{"formula": "transition state of the gas-phase silylation Ru(CH3)Cp(CO)2 + SiH4 → Ru(SiH3)(CH3)(CO)2 + CpH", "case": "singlet path", "xc": "ωB97X-D3(BJ)", "magnitude of the imaginary frequency [cm-1]": 736, "Ru-H distance (additional bond between the two reactants) [Å]": 1.60, "Ru-H Mayer bond order (additional bond between the two reactants)": 0.60, "total Hirshfeld charge on the first reactant's atoms [e]": 0.11}
{"formula": "4H-SiC", "sg": "P63mc", "case": "N on C's site next to interstitial F, 4H polytype, charge +1, spin 1/2, on the quasi-cubic site of C, about Cs symmetry, nucleus: Si with 1 N at 1.79 Å and 3 C at 1.86 to 1.88 Å, 1.79 Å from the atom with the most spin, mean of 2 alike", "xc": "PBEsol on HSE06 geometries", "remark": "this charge is never the stable one", "net spin on the atom (in its Voronoi cell) [electrons]": 0.007}
{"formula": "B in place of one Si atom in the top plane of the Si-terminated ZrSi2(021) surface", "case": "axes c < a < b", "xc": "rev-vdW-DF2", "remark": "this method missed its lab check on pure metals", "substitution energy (B taken from gaseous BH3 minus 3/2 H2, Si returned to solid Si) [eV]": 0.18, "segregation energy (from the like site 5.6 Å deep, negative if this site is favored) [eV]": 0.64}
{"formula": "Σ3 (11-1)/(-1-15)[1-10] asymmetric tilt GB in RuAl with the CsCl structure", "xc": "PBEsol + Landauer transport", "remark": "the same calculation in r2SCAN missed its lab check on pure metals' clean boundaries", "specific resistance [fΩ m²]": 1.06, "mean electron reflection probability (incident from the (11-1) grain) [%]": 59.9, "mean electron reflection probability (incident from the (-1-15) grain) [%]": 57.4, "Landauer conductance per area [×10¹⁵ S/m²]": 0.5557}
{"formula": "ordered Hf0.5Zr0.5O2", "sg": "Pc, No. 7", "case": "W_Hf defect, net spin 1 μB at charge -3 and 0 μB at charge -4", "xc": "r2SCAN", "remark": "one charge would lose its carrier to a band", "mass-weighted displacement ΔQ between the charge states (-3/-4) [amu^½ Å]": 7.20, "largest displacement of an atom between the charge states (-3/-4) [Å]": 0.45}
{"formula": "the reactant complex of the gas-phase oxidative addition PtCl2(CO) + N2H4 → Pt(NH2)2Cl2(CO)", "case": "singlet", "xc": "ωB97X-D3(BJ)", "N-N distance (bond that the reaction breaks) [Å]": 1.45, "N-N Mayer bond order (bond that the reaction breaks)": 1.06, "Pt-N distance (shorter bond that the reaction forms) [Å]": 2.07, "Pt-N Mayer bond order (shorter bond that the reaction forms)": 0.56, "Pt-N distance (longer bond that the reaction forms) [Å]": 3.01, "Pt-N Mayer bond order (longer bond that the reaction forms)": 0.05}
{"formula": "non-crystalline SiO2 with 4.1 surface OH groups per square nanometer", "case": "reaction O-[C5H13O2Si]* + Hf(OtBu)4 → O-Hf(OtBu)3* + [C5H13O2Si]OtBu (Hf(OtBu)4 = tetrakis(tert-butoxo)hafnium) at a full inhibitor layer of trimethoxy(propyl)silane (bound by Si(nPr)(OMe)3 + H* → SiC5H13O2* + CH4O; 2.8 per nm²), 1.45 nm² cell", "xc": "HSE06-D3(BJ)//r2SCAN+rVV10", "remark": "not checked against measurements; from a constrained structure, not a true saddle; one patch of a glass that a learned potential made; the slab has a lower form", "transition-state energy (relative to the separated reactants) [eV]": 4.83, "activation barrier (from the adsorbed state) [eV]": 5.71}
{"formula": "transition state for N diffusion into Cu(111)", "case": "2.0 N atoms/nm², between its most stable site up to 2.15 Å deep and that 2.15 to 4.3 Å deep", "xc": "rev-vdW-DF2", "largest displacement of a host atom [Å]": 0.30, "strain energy of the host lattice [eV]": 1.13}